compound, space group, case, functional, remark, ΔE vs. I-42m order [meV per atom]
orthorhombic Cu2CrSe4, Aem2, -, DFT-LDA, doubtful: it includes the strain energy of another functional's geometry, 126.9
orthorhombic AgCd2GaO4, Ama2, -, SCAN+rVV10, doubtful: it includes the strain energy of another functional's geometry, 44.49
orthorhombic Cu2ZnSiTe4, Aem2, -, HSE06 hybrid DFT, doubtful: it includes the strain energy of another functional's geometry, 5.048
orthorhombic ordered Mg0.25Hg0.75Se, Amm2, -, r2SCAN meta-GGA, -, -0.161
orthorhombic Cu3SbTe4, Fmm2, ordered variant in I-4, r2SCAN meta-GGA, doubtful: it includes the strain energy of another functional's geometry, -0.049
orthorhombic Ag2HgSnTe4, Pmm2, -, PBEsol+D3(BJ), doubtful: it includes the strain energy of another functional's geometry, 23.82
MgGa2Te4, Aem2, -, revTPSS, -, -9.781
orthorhombic Cu2CdTiSe4, Pmm2, -, HSE06 hybrid DFT, doubtful: it includes the strain energy of another functional's geometry, 42.99